We ran DFT-PBE on the (100) AlGaS3 surface in C2/m (7.6 Å slab) and found that its electron affinity χ is 4.72 eV. We ran DFT-PBE on Nb-site Hf in ordered Ta0.25Nb0.75N in P-6m2 (site fraction 1/9) (remark: doubtful) and found that its electronic density of states near the Fermi level (within about 0.4 eV) is 0.201 states/eV per atom. We ran DFT-PBE on AlFe2Si in Fm-3m (remark: doubtful: it includes the strain energy of another functional's geometry) and found that its ΔEf is -0.38 eV per atom. When F-site O in InHF2 in P4/mmm (doped with 12.5% oxygen) is calculated with DFT-PBE (remark: doubtful), the largest atomic spin magnetic moment is 0.718 μB. Experiment gives Fe (Im-3m) an ordered moment of 2.18 μB (for Fe, net of 3d and 4s parts, neutron diffraction). We ran DFT (r2SCAN) on bcc Fe in Im-3m and found that its electronic density of states near the Fermi level (within about 0.4 eV) is 0.717 states/eV per atom, its spin polarization near the Fermi level is -58.64 % and its largest atomic spin magnetic moment is 2.665 μB. We ran PBE+D3(BJ) on S-site As in ordered CsNaTe0.5S0.5 in P4mm (site fraction 1/4) and found that its total spin magnetic moment of the cell is 0.999 μB and its largest atomic spin magnetic moment is 0.316 μB. We ran DFT (LDA) on a neutral Cu interstitial in MnHfO3 in R3c (40-atom cell) and found that its maximum host-atom displacement Δr_max is 0.581 Å. When the (100) NbTiO4 surface in Cmmm (6.7 Å slab) is calculated with DFT-PBE (remark: doubtful: the average over energy may be far from the value at the Fermi level itself, and can even change the other way), the electronic density of states near the Fermi level (within about 0.2 eV) is 0.494 states/eV per atom. When ordered Ta0.75Nb0.25NO in Cm is calculated with DFT-PBEsol, the atomic volume is 13.4 Å³/atom. We ran hybrid DFT (HSE06) on the (010) Sc2YN3 surface in Immm (9.4 Å slab) and found that its calculated bandgap energy is 1.18 eV. When a neutral Ge antisite on the Si site (site 1 of 4) in ordered Si0.5Ge0.5 in P3m1 (Ge-rich environment, 32 atoms per supercell) is calculated with rVV10 (remark: doubtful: it includes the strain energy of another functional's geometry), the defect formation energy is 0.24 eV. When Fe2CdBa3O6 in C2/m is calculated with SevenNet-l3i5 (machine-learned potential), the atomic volume is 16.9 Å³/atom. When S-site Br (site 2 of 3) in ordered GaSe0.25S0.75 in P3m1 (site fraction 1/12) is calculated with PBE+D3(BJ) (remark: doubtful), the unit-cell edge length c is 15.62 Å. We ran WC on the (11-20) ordered LiTa0.5Nb0.5O3 surface in R-3 (10.4 Å slab) (remark: doubtful: the cells may differ in a second way, such as a distortion that only some of them made, so their differences needn't come from the stated change) and found that its electron affinity χ is 3.68 eV. When In-site Ga in InPdLi2 in F-43m (site fraction 1/8) is calculated with vdW-DF-C09 (remark: doubtful: it includes the strain energy of another functional's geometry), the ΔE_sub is -0.17 eV. We ran DFT-PBE on MnS in R-3m and found that its cell length a is 3.642 Å and its unit-cell edge length c is 8.819 Å. We ran DFT-PBEsol on YPt2Si2 in P4/nmm (remark: doubtful: it includes the strain energy of another functional's geometry) and found that its ΔEf is -1.15 eV per atom. We ran LAK on Co2P in P-62m and found that its electronic density of states near the Fermi level (within about 0.4 eV) is 0.581 states/eV per atom, its spin polarization near the Fermi level is -30.09 % and its largest atomic spin magnetic moment is 1.412 μB. We ran WC on a neutral As vacancy in rock salt YAs in Fm-3m (Y-rich environment, 32 atoms per supercell) (remark: doubtful: it includes the strain energy of another functional's geometry) and found that its defect formation energy is 0.20 eV. When the (0001) D019 Al3Y surface in P6_3/mmc (9.1 Å slab) is calculated with PET-MAD-S 1.6 (machine-learned potential), the γ_surf is 1.25 J/m². When a neutral Ti vacancy in ordered Zr0.5Ti0.5Si in Pmn2_1 (32-atom host supercell, chemical potentials taken from the elemental phases) is calculated with DFT (LDA) (remark: doubtful: it includes the strain energy of another functional's geometry), the defect formation energy is 3.54 eV. When a neutral Ga antisite on the Te site (site 2 of 3) in monoclinic GaTe in C2/m (Ga-rich environment, 36 atoms per supercell) is calculated with DFT (r2SCAN) (remark: doubtful: it includes the strain energy of another functional's geometry), the defect formation energy is 1.27 eV. We ran DFT-PBEsol on the (11-20) ordered WGe0.5Si0.5 surface in P-6m2 (9.4 Å slab) and found that its calculated bandgap energy is 0.00 eV. When a neutral B vacancy in τ-Ni23B6 (29-atom supercell) is calculated with DFT (r2SCAN) (remark: doubtful), the electronic density of states near the Fermi level (within about 0.4 eV) is 0.930 states/eV per atom, the spin polarization near the Fermi level is -48.43 % and the total spin magnetic moment of the cell is 8.154 μB. We ran vdW-DF2 on Hg substituting for In in ScInGa2O6 in R3 (1 in 4) and found that its calculated maximum gap around the Fermi energy is 2.264 eV and its calculated occupied-unoccupied gap is 0.000 eV. We ran BLYP on TiCrAgS4 in Imma (remark: doubtful: it includes the strain energy of another functional's geometry) and found that its ΔEf is -0.88 eV per atom. When InSc2Y2N5 in C2/m is calculated with DFT (r2SCAN) (remark: doubtful: it includes the strain energy of another functional's geometry), the ΔEf is -1.63 eV per atom. When In-site Sn in InScO3 in R3c (site fraction 1/8) is calculated with DFT-PBEsol, the ΔE_sub is 1.09 eV. We ran optB88-vdW on the (010) Zn2MgS3 surface in Cm (5.7 Å slab) and found that its electron affinity χ is 3.18 eV. We ran hybrid DFT (HSE06) on a 2D form of SnZrS4 in P2/m (N = 3 layers) and found that its calculated bandgap energy is 0.95 eV. We ran CHGNet 0.3.0 (machine-learned potential) on the (010) surface of MgV2O6 in C2/m (5.2 Å film) and found that its γ_surf is 0.23 J/m². When SiAs2O7 in P6_3/m is calculated with SevenNet-0 (machine-learned potential), the ΔEf is -1.56 eV per atom.